[PBE0-D3(BJ) on r2SCAN+rVV10 geometries] organosilicate glass (SiCOH) with CH2 as a quarter of its bridges (modelled as Si32C16O48H32), one CO2 molecule (remark: not checked against measurements; the glass is a bond-switching model; in some cells a lower path may be missing): median activation energy of permeability for 5 model cells (peak of the lowest-barrier path across the glass, gas-phase reference) = 0.45 eV, median migration energy E_m of 5 model cells (deepest site to the peak of the lowest-barrier path across the glass) = 0.85 eV
[PBEsol on HSE06 geometries] alpha-quartz SiO2 (P3221), interstitial Cu, charge +2, spin 1/2, about C1 symmetry, nucleus: O with 2 Si at 1.68 to 1.69 Å and 1 Cu at 1.89 Å, 1.89 Å from the atom with the most spin, mean of 2 alike: ¹⁷O isotropic hyperfine coupling constant = -22.9 MHz, anisotropic ¹⁷O hyperfine coupling constant b (A∥ = a + 2b) = -13.6 MHz, quadrupolar coupling constant χ of oxygen-17 = 5.51 MHz, site spin magnetisation (Voronoi-cell integration) = 0.076 electrons
[DD-PBE0 on r2SCAN geometries] Li_i in Si-rich a-SiN:H with 13 at.% H, E_F = E_CBM − E_g/2 (remark: not checked against measurements; the glass is a bond-switching model): equilibrium charge state = 1 e
[RPBE//r2SCAN+rVV10] bare Mo(110), reaction Ru(tmm)(CO)3 → C7H5O3Ru* + H* (by C-H scission; Ru(tmm)(CO)3 = tricarbonyl(trimethylenemethane)ruthenium), 1.12 nm² cell (remark: r2SCAN+rVV10 missed its lab check on barriers; the adsorbed molecule has a nearly broken bond): ΔE‡ (from the adsorbed state) = 0.56 eV
[ωB97M-V/SMD//B3LYP-D4] 1st intermediate of Si-Ge cleavage by aq. HF2⁻ (SiH2(OH)-Ge(GeH3)3, cluster model for SiGe), 3 further explicit waters, etchant at 1 mol/L, associative path; at this point: adduct: Wiberg bond order between the central Si and the leaving Ge = 0.89, IAO net charge q(Si) of the central atom = 0.98 e, net atomic charge of the leaving Ge from IAO population analysis = -0.19 e, Wiberg bond index (WBI) for the new Si-F bond = 0.38
[DD-r2SCAN] monoclinic HfO2 (P21/c), La on Hf's site, net spin 2 μB at charge +1 and 1 μB at charge 0 (remark: the same atoms are lower as another defect; the host itself traps this carrier about as well): trap level E_t − E_v (+/0) = 0.77 eV, donor ionization energy (+/0) = 5.81 eV
[DFT-HSE06] α-Al2O3, V_O-V_O pair, charge -1, spin 1/2, about Ci symmetry, nucleus: Al with 6 O at 1.84 to 1.98 Å, 5.52 Å from the atom with the most spin, mean of 2 alike: quadrupole coupling constant C_Q(²⁷Al) = 2.60 MHz, asymmetry parameter η = 0.68, site spin magnetisation (Voronoi-cell integration) = 0.003 electrons, N_s↑ − N_s↓ in the atom's PAW sphere = 0.002 electrons, p-projected spin magnetization within the atom's PAW sphere = 0.001 electrons
[PBE0-D3(BJ)//ωB97X-D3(BJ)] gas-phase ion-pair formation e⁻ + ZrCl4(NCMe) → ZrCl3(NCMe)⁺ + Cl⁻ + e⁻, NCMe: acetonitrile (remark: not checked against measurements): thermodynamic energy threshold E_thr at 0 K = 6.95 eV
[DFT-r2SCAN] an interstitial O2 molecule in amorphous In-Ga-Zn oxide (In:Ga:Zn = 2:1:2), charge -2, as a peroxide ion, with O bonded to Zn at 1.98 Å, In at 2.34 Å, and O bonded to Ga at 1.90 Å, In at 2.31 Å (remark: a learned potential made the glass): oxygen–oxygen bond length = 1.498 Å, harmonic wavenumber of the highest localised defect vibration (host immobilised) = 840 cm-1, mean QTAIM charge of those O atoms = -0.73 e
[TASK on r2SCAN geometries] 4H-SiC:Al (P63mc, 1.56% of C sites, [Al] = 7.6×10²⁰ cm⁻³), neutral dopant in a periodic supercell, hexagonal site with 4 Si neighbors, undoped r2SCAN lattice parameters, 3m site symmetry, without SOC (remark: not checked against measurements; another form is close in energy, and other methods may prefer it): calculated ⟨E⟩ − E_v of the majority-spin impurity band in the bandgap = 1.05 eV, calculated E_bottom(in-gap impurity band, majority spin) − E_V = 0.80 eV, calculated E_top − E_VBM of the majority-spin in-gap impurity band = 1.30 eV, in-gap impurity band filling (majority spin) = 100 %, proportion of the impurity-induced majority-spin gap states residing on aluminum = 20 %, in-gap IB weight on the NN atoms of Al (majority spin, ↑) = 29 %
[harmonic transition-state theory on rev-vdW-DF2] the reaction CH3NH2* → CH3* + NH2* on Co/Si-terminated CoSi2(110) (remark: this method missed its lab check on barriers): log10 of the forward rate constant in s⁻¹ at 200 °C = -6.5, log10 of the forward rate constant in s⁻¹ at 300 °C = -3.1, log10 of the forward rate constant in s⁻¹ at 400 °C = -0.6, log10 of the backward rate constant in site⁻¹ s⁻¹ at 300 °C and unit coverages = -9.9, base-10 logarithm of the reactive sticking coefficient at 300 °C = -10.0
[RPBE//r2SCAN+rVV10] bare Cu(111), reaction TaCl5 → TaCl4* + Cl*, 0.88 nm² cell (remark: r2SCAN+rVV10 missed its lab check on barriers): ΔE‡ (from the adsorbed state) = 0.21 eV, E_TS − E(separated reactants) = 1.13 eV
[r2SCAN on HSE06 geometries] β-Si3N4, C_Si-O_N pair, charge 0, spin 1/2, on the N site with 3 Si at a mean 1.73 Å, about Cs symmetry, nucleus: C with 3 N at 1.44 to 1.46 Å, part of the defect and with the most spin (remark: in a test radical the isotropic part was over 25% off the all-electron value): isotropic ¹³C hyperfine coupling constant = 257 MHz, ¹³C anisotropic hyperfine parameter b (A∥ = a + 2b) = 77.8 MHz
[HSE06 on r2SCAN geometries] a-InGaZnO (In:Ga:Zn = 3:1:2), In atom (bonded to 6 O at 2.12 to 2.35 Å), pristine, quenched model 3 (remark: such values missed their lab check, which had only other elements; a learned potential made the glass): ¹¹⁵In quadrupole coupling C_Q (eQV_zz/h) = -159 MHz
[LAK on r2SCAN geometries] a-InGaZnO (In:Ga:Zn = 4:1:1), Ga atom (bonded to 4 O at 1.82 to 1.92 Å), pristine, quenched model 3 (remark: such values missed their lab check; a learned potential made the glass): ⁷¹Ga C_Q = -13.6 MHz
[HSE06+rVV10 on r2SCAN+rVV10 geometries] one Ir atom on free-standing monolayer 1H-WS2 with two neighbouring S vacancies in the upper face, where it lands from above, in a periodic sheet of 79 atoms: absolute HOMO level on the vacuum scale, atom side = -5.77 eV, E_LUMO vs. vacuum level on the side with the atom = -4.63 eV
[HSE06 on r2SCAN geometries] a-InGaZnO (In:Ga:Zn = 3:2:1), In atom (neighbours O at 2.09, 2.18, 2.19, 2.25, 2.30 and 2.37 Å; nearest metal Ga at 3.03 Å; 3.36 Å from the defect) at an O vacancy (charge +1; the missing O was bonded to 1 In, 1 Ga and 1 Zn; nearest metals In at 2.2 Å, Ga at 2.5 Å, Zn at 2.6 Å, Zn at 2.7 Å and In at 3.4 Å) (remark: a learned potential made the glass; it may ionize in a larger cell; this form is never the stable one in HSE06): N_s↑ − N_s↓ in the atom's PAW sphere = 0.010 electrons, p-projected spin density integrated over the atomic PAW sphere = 0.001 electrons, d-orbital spin population in the atom's PAW sphere = 0.000 electrons
[ωB97M-V/SMD//B3LYP-D4] INT2 on the aqueous-phase pathway for Si–N bond breaking by H3PO4 in the Si(NH2)(OH)2-NH2 cluster model of silicon nitride, 3 further explicit waters, etchant at 1 mol/L, associative path; at this point: adduct: Wiberg bond order between the central Si and the leaving N = 0.47, IAO net charge q(Si) of the central atom = 1.85 e, net atomic charge of the leaving N from IAO population analysis = -0.77 e
[HSE06 on r2SCAN geometries] cubic GaSb (F-43m, cubic), non-dissociated 60° dislocation, Burgers vector 1/2⟨110⟩, line along ⟨110⟩, glide plane (111), core structure: glide set, with a 5/7 ring and a single period, dipole array with cores 21 Å apart (remark: this method missed its lab check): HOMO position above bulk E_v, both cores considered, bulk bandgap 0.78 eV = 0.14 eV, lowest unoccupied level relative to the bulk VBM (over both cores, bulk band gap 0.78 eV) = 0.54 eV
[ωB97X-D3(BJ)] gaseous NHCl⁻, singlet, anion of: chlorohydridonitrogen: charge on the N atom from Hirshfeld population analysis (HPA) = -0.63 e, charge on the H atom from Hirshfeld population analysis (HPA) = 0.00 e, charge on the Cl atom from Hirshfeld population analysis (HPA) = -0.37 e
[r2SCAN+rVV10//rev-vdW-DF2] the reaction Ir(CH3C(O)CHC(CH2)O)(acac)2* → Ir(acac)2* + CH3C(O)CHC(CH2)O* on Al/Ir-terminated IrAl(110), acac: acetylacetonate (remark: this method puts whole depositions too far uphill): surface reaction energy ΔE, each adsorbate in its own cell = -1.00 eV
[rev-vdW-DF2] unmodified WO3(001) in the monoclinic phase, ordered monolayer of the sulfonic acid C10H5F17O3S (R-SO3H → RSO3* + H*, R = 1H,1H,2H,2H-perfluorodecyl, H* on a surface anion), molecules packed at 3.69 per nm², 2 to a cell (remark: this kind of calculation missed its lab check; protons moved, so the layer isn't quite the equation's product): film thickness from the topmost atom of the uncoated substrate to the topmost atom of the monolayer, ignoring hydrogen = 14.5 Å
[DFT-PBEsol] Al,Ti-codoped polar orthorhombic (Pca2_1) Hf0.5Zr0.5O2 with Al on 12.5% and Ti on 6.25% of the cation sites and compensating vacancies on 3.12% of the O sites, unstressed, one Hf13Zr13Al4Ti2O62 special quasi-random structure, single-domain, long axis labelled 1, positive 3 along the polarization relative to the fluorite parent phase (remark: not checked against measurements; a more distorted form of the stress-free polar phase is lower): stiffness tensor element c11 = 241 GPa, stiffness tensor element c22 = 309 GPa, stiffness tensor element c33 = 302 GPa, stiffness tensor element c23 = 106 GPa, stiffness tensor element c13 = 50 GPa, stiffness tensor element c12 = 105 GPa
[transition-state theory on rev-vdW-DF2//r2SCAN+rVV10] Cu2O(100) with 5.6×10¹⁴ cm⁻² bridging OH (copper native oxide model), reaction O-H* + Ru(EtCp)2 → O-Ru(EtCp)* + EtCpH (Ru(EtCp)2 = bis(ethylcyclopentadienyl)ruthenium), 1.43 nm² supercell, gas pressure 10 Pa (remark: this method missed its lab check on sticking probabilities; with estimated vibrations): log10[k(250 °C)/s⁻¹] for the adsorbed precursor state reacting = -6.5